HfO2 (space group Pca21), tungsten on the hafnium site (W(Hf)), total spin moment of 1 μB in the +1 charge state and 2 μB in the 0 charge state
functional: r2SCAN
remark: this method missed its lab check
(0/+1) CTL above the VBM: 2.74 eV
(0/+1) CTL below the CBM: 2.20 eV

a-SiO2 with 1.4 free OH/nm², one impact of a neutral 25 eV O atom, incident along the normal, aimed at a point 0.1 Å from the highest Si atom, on a line that passes 1.28 Å from O at the top and 1.96 Å from H 0.1 Å above the top, slab at 0 K, at the moment of the greatest force on the projectile
functional: r2SCAN
remark: not checked against measurements; one trajectory, not a mean; a learned potential made the glass
potential energy V (zero for the slab at rest with the projectile far away): 16.77 eV